DFT results

| formula | symmetry | case | method | result |
|---|---|---|---|---|
| monoclinic gallium sesquioxide | - | Fe substitutional on Ga neighboring a Li substitutional on Ga, charge -2, spin 5/2, on the Ga site with 6 O at a mean 2.00 Å and the Ga site with 6 O at a mean 2.00 Å, about C1 symmetry, nucleus: Li with 6 O at 1.98 to 2.28 Å, part of the defect, 2.96 Å from the atom with the most spin | r2SCAN on HSE06 geometries | ⁷Li Fermi contact coupling A$_{iso}$ 0.32 MHz; ⁷Li dipolar hyperfine coupling T (A∥ = a$_{iso}$ + 2T) 1.08 MHz; ⁷Li quadrupole coupling constant (QCC) 0.08 MHz; ∫(ρ↑ − ρ↓) dV over the atom's Voronoi cell 0.002 electrons |
| wurtzite ZnO | P63mc | Ag on Zn's site next to Li on Zn's site, charge 0, spin 1, about Cs symmetry, nucleus: Li with 4 O at 1.94 to 2.05 Å, part of the defect, 3.36 Å from the atom with the most spin | PBEsol on HSE06 geometries | ⁷Li Fermi contact coupling A$_{iso}$ -0.47 MHz; ⁷Li dipolar hyperfine coupling T (A∥ = a$_{iso}$ + 2T) 0.72 MHz; ⁷Li quadrupole coupling constant (QCC) -0.08 MHz; ∫(ρ↑ − ρ↓) dV over the atom's Voronoi cell 0.001 electrons |
| wurtzite aluminium nitride | P6$_3$mc | Li substitutional on Al neighboring a Sc substitutional on Al, charge 0, spin 1, about Cs symmetry, nucleus: Li with 4 N at 1.91 to 2.16 Å, part of the defect, 2.15 Å from the atom with the most spin | HSE06 | ⁷Li Fermi contact coupling A$_{iso}$ -4.46 MHz; ⁷Li dipolar hyperfine coupling T (A∥ = a$_{iso}$ + 2T) -1.58 MHz; ⁷Li quadrupole coupling constant (QCC) 0.33 MHz; electric field gradient asymmetry parameter 0.45; ∫(ρ↑ − ρ↓) dV over the atom's Voronoi cell 0.068 electrons; atomic s spin population ρ$_s$ (PAW sphere) -0.001 electrons |
| monoclinic indium gallium zinc oxide | P2/m | Li substitutional on Zn neighboring F in an interstitial position, Ga and Zn ordered in rows, charge +1, spin 3/2, about C1 symmetry, nucleus: Li with 1 F at 1.87 Å and 3 O at 1.94 to 2.22 Å, part of the defect, 2.41 Å from the atom with the most spin | DD-PBE0 on HSE06 geometries | ⁷Li Fermi contact coupling A$_{iso}$ -0.29 MHz; ⁷Li dipolar hyperfine coupling T (A∥ = a$_{iso}$ + 2T) 0.68 MHz; ⁷Li quadrupole coupling constant (QCC) -0.25 MHz; ∫(ρ↑ − ρ↓) dV over the atom's Voronoi cell 0.003 electrons |